First-principles data

interstitial H in amorphous In2O3 (in cells of 150 atoms), q = -1, H–In = 1.85 and 1.97 Å, nearest O at 2.46 Å from H | r2SCAN (remark: a learned potential made the glass; this method's wavenumbers just missed their lab check) | highest H vibrational frequency in the harmonic approximation: 1571 cm⁻¹ | Q<sub>B</sub>(H): -0.46 e
alpha-Al<sub>2</sub>O<sub>3</sub> (space group R-3c), pair made of aluminum-site hafnium and oxygen-site nitrogen (Hf<sub>Al</sub>–N<sub>O</sub>), charge +1, spin 1/2, about C1 symmetry, nucleus: Al with 5 O at 1.86 to 2.00 Å and 1 N at 1.91 Å, 1.91 Å from the atom with the most spin | PBEsol on HSE06 geometries | ²⁷Al quadrupolar coupling constant: -5.26 MHz | Voronoi spin population of the atom: 0.001 electrons
MoO<sub>2</sub>Cl<sub>2</sub>* dissociation to MoOCl<sub>2</sub>* + O* on CO/Mo(321) with 7.2 CO species/nm², supercell area of 1.11 nm² | harmonic transition-state theory on RPBE//rev-vdW-DF2 (remark: the layer rearranges into a higher form than its reference, and a lower one may exist; may be too fast, as any rise to the separated fragments isn't counted) | common logarithm of the reaction probability per surface collision from the gas phase at 300 °C, layer blocking not included: 0.0
TaN (space group P-62m), tantalum-site hafnium (Hf<sub>Ta</sub>), energetically preferred site among the inequivalent ones | r2SCAN | q<sub>Bader</sub>(Hf): 2.04 e | μ(Hf): 0 μ_B | relaxation volume: 2.1 Å3 | d<sub>min</sub>(Hf-N): 2.20 angstrom
wurtzite AlN, pair made of aluminum-site calcium and nitrogen-site sulfur (Ca<sub>Al</sub>–S<sub>N</sub>), charge 0, atom: Ca with 4 N at 2.17 to 2.52 Å and 1 S at 2.47 Å, part of the defect | r²SCAN ΔSCF (remark: such values missed their lab check, which had only other elements) | Ca 2p core-level binding energy shift relative to substitutional Ca on the Al site in charge state -1: 0.24 eV | initial-state contribution to the Ca 2p core-level shift relative to substitutional Ca on the Al site in charge state -1: 0.33 eV | final-state relaxation contribution to the Ca 2p BE shift (reference: Ca on the Al sublattice at charge -1): -0.09 eV
wurtzite GaN (space group P6<sub>3</sub>mc), pair made of nitrogen-site arsenic and gallium-site iron (As<sub>N</sub>–Fe<sub>Ga</sub>), charge -1, spin 2, about C1 symmetry, nucleus: As with 3 Ga at 2.26 Å and 1 Fe at 2.31 Å, part of the defect, 2.31 Å from the atom with the most spin | HSE06 (remark: the isotropic part lacks core polarization; in a test radical the isotropic part was over 25% off the all-electron value) | A<sub>iso</sub>(⁷⁵As): 72.1 MHz | axial component T of the As-75 hyperfine tensor (A∥ = a<sub>iso</sub> + 2T): 2.42 MHz
Ca/Ti co-substituted AlN in the layered hexagonal phase, kept flat, with cation-site fractions of 16.7% and 16.7%, respectively, wz (0001) in-plane lattice, ε<sub>∥</sub> = 0%, 1 SQS, Al<sub>32</sub>Ca<sub>8</sub>Ti<sub>8</sub>N<sub>48</sub> | HSE06 on r²SCAN+rVV10 geometries (remark: not checked against measurements) | valence band maximum relative to that of the wurtzite film, aligned at the anions: 0.50 eV | CBM relative to the wurtzite film's CBM (anion-aligned): -0.44 eV
reaction Si2H6* → SiH3SiH2* + H* on Si-terminated IrSi(011) (axes b < a < c) precovered with 2.5 CH2CHCH2 per nm², supercell area of 1.57 nm² | r²SCAN+rVV10//rev-vdW-DF2 (remark: the same calculation in rev-vdW-DF2 missed its lab check on clean surfaces' barriers; it may split as it lands; the saddle has no imaginary mode on a rigid slab; the saddle is mainly another motion than the bond's breaking) | forward barrier E<sub>a</sub>,fwd, referenced to the adsorbed reactant: 0.23 eV
interstitial O atom beneath the ZrSi<sub>2</sub>(021) surface with Si termination, cell axes with c < a < b, O density 1.6 nm⁻², best site 2.58 to 5.16 Å into the slab | rev-vdW-DF2 | vibrational wavenumber of O in the frozen host (lowest of its three modes): 216 cm⁻¹ | wavenumber ν̃ of the second highest of three localised oxygen vibrations in a static lattice: 433 cm⁻¹ | highest of the three vibrational frequencies of O (host atoms fixed): 725 cm⁻¹
ordered Ga<sub>0.5</sub>Al<sub>0.5</sub>Sb (space group P-4m2), antimony-site iodine (I<sub>Sb</sub>), ordered phase of the alloy | DD-RSH-CAM | highest stable charge state: 2 e | minimum stable charge q<sub>min</sub>: 0.00 e
monoclinic ZrO<sub>2</sub>, pair made of zirconium-site aluminum and oxygen-site chlorine (Al<sub>Zr</sub>–Cl<sub>O</sub>), ground-state structure at each charge state q | HSEsol (remark: not checked against measurements) | V<sub>rel</sub> (q = 0): 4.8 Å3 | strain derivative of the formation energy in charge state 0 under tensile biaxial strain in the (001) plane: 24 meV/% | strain coefficient of the formation energy for uniaxial stress along [100], tension positive, charge state q = 0: -19 meV/%
bare α-quartz SiO2(0001), closed by siloxane bridges, band of the symmetric C-H stretch of CH3 bonded to N (2 modes per cell) at the reacting site after the step SiMe3(NMe2) → SiMe3* + NMe2*, 1.4 nm² cell | r²SCAN+rVV10 (remark: the product may have lower forms) | average length of the stretching bonds: 1.098 angstrom | bond-parallel Cartesian force constant k<sub>∥</sub> between the two bonded atoms: 28.3 eV/Å²